First-principles data

* La4RhSn8 in Pmm2: r2SCAN electron occupation of the 5d subshell per lanthanum atom 2.2, mean energy of the filled lanthanum 5d states measured from the Fermi level -1.86 eV, electron occupation of the 4f subshell per lanthanum atom 0.1, mean energy of the filled lanthanum 4f states measured from the Fermi level -1.24 eV, electron occupation of the 4d subshell per rhodium atom 8.5, mean energy of the filled rhodium 4d states measured from the Fermi level -2.41 eV
* LaEuTe4 in P4mm: r2SCAN+rVV10 electron occupation of the 5d subshell per lanthanum atom 2.0, electron occupation of the 4f subshell per lanthanum atom 0.2, mean energy of the filled lanthanum 4f states measured from the Fermi level -1.55 eV, electron occupation of the 5d subshell per europium atom 1.7, electron occupation of the 4f subshell per europium atom 6.7, mean energy of the filled europium 4f states measured from the Fermi level -0.27 eV
* Na2Zn3(SeO3)4·2H2O in C2/c: r2SCAN+rVV10 electron occupation of the 2p subshell per oxygen atom 5.0, O 2p-band center vs. VBM (occupied states) -2.87 eV
* Ba3Pd4Ga4 in I-43m: r2SCAN electron occupation of the 4p subshell per gallium atom 2.4, mean energy of the filled gallium 4p states measured from the Fermi level -2.18 eV
* Fe2CrO5 in C2/c: r2SCAN+U electron occupation of the 3d subshell per iron atom 5.7, Fe 3d-band center vs. VBM (occupied states) -5.77 eV, electron occupation of the 3d subshell per chromium atom 3.9, Cr 3d-band center vs. VBM (occupied states) -3.14 eV, electron occupation of the 2p subshell per oxygen atom 5.0, O 2p-band center vs. VBM (occupied states) -3.21 eV
* Cu2MnTe4 in Imma: r2SCAN electron occupation of the 3d subshell per copper atom 9.7, mean energy of the filled copper 3d states measured from the Fermi level -3.03 eV, electron occupation of the 3d subshell per manganese atom 5.5, mean energy of the filled manganese 3d states measured from the Fermi level -3.40 eV, electron occupation of the 5s subshell per tellurium atom 1.9, mean energy of the filled tellurium 5s states measured from the Fermi level -11.45 eV
* LaWN3 (lanthanum tungsten nitride) in Amm2: r2SCAN electron occupation of the 2p subshell per nitrogen atom 4.0, mean energy of the filled nitrogen 2p states measured from the Fermi level -3.04 eV
* Cs2CuI2Br4 in I4/mmm: r2SCAN+rVV10 electron occupation of the 5p subshell per cesium atom 6.0, Cs 5p-band center vs. VBM (occupied states) -7.53 eV, electron occupation of the 3d subshell per copper atom 9.4, Cu 3d-band center vs. VBM (occupied states) -2.86 eV, electron occupation of the 5p subshell per iodine atom 5.0, I 5p-band center vs. VBM (occupied states) -2.29 eV
* RbBeSnCl5 in C2/c: r2SCAN+rVV10 electron occupation of the 4p subshell per rubidium atom 6.0, Rb 4p-band center vs. VBM (occupied states) -9.93 eV, electron occupation of the 5s subshell per tin atom 1.9, Sn 5s-band center vs. VBM (occupied states) -4.78 eV, electron occupation of the 5p subshell per tin atom 1.3, electron occupation of the 3p subshell per chlorine atom 5.5
* Rb2Cd2PoO6 in C2/m: r2SCAN electron occupation of the 2p subshell per oxygen atom 5.1, O 2p-band center vs. VBM (occupied states) -1.83 eV
* Ti5Rh6Zn in Immm: r2SCAN electron occupation of the 3d subshell per titanium atom 2.8, mean energy of the filled titanium 3d states measured from the Fermi level -2.85 eV, electron occupation of the 4d subshell per rhodium atom 8.3, mean energy of the filled rhodium 4d states measured from the Fermi level -3.47 eV, electron occupation of the 3d subshell per zinc atom 10, mean energy of the filled zinc 3d states measured from the Fermi level -7.47 eV
* Cs3Ag2HgF9 in P-3m1: r2SCAN electron occupation of the 5p subshell per cesium atom 6.0, mean energy of the filled cesium 5p states measured from the Fermi level -6.39 eV, electron occupation of the 4d subshell per silver atom 9.4, mean energy of the filled silver 4d states measured from the Fermi level -2.72 eV, electron occupation of the 5d subshell per mercury atom 9.9, mean energy of the filled mercury 5d states measured from the Fermi level -5.10 eV